Computed values

At the r2SCAN meta-GGA level, an O atom (bonded to 1 In, 1 Ga and 1 Zn; 2.90 Å from the defect) at an O vacancy holding two H (charge +2; as one H on metal and a hydroxyl; the missing O was bonded to 2 In, 1 Ga and 1 Zn; nearest metals Ga at 1.7 Å, Zn at 2.0 Å, In at 2.6 Å, In at 2.9 Å and Ga at 3.1 Å) in amorphous InGaZnO4 of low density (5.53 g/cm³) (remark: not checked against measurements; a learned potential made the glass; without the cell's charged background, about 0.2 eV higher per unit of positive charge; with the core hole its sign may differ) shows an O 1s binding energy shift in the initial-state approximation, relative to the O mean in the pristine film of 0.05 eV and an initial-state O 1s core-level binding energy shift relative to the same atom in the defect-free structure of 0.29 eV.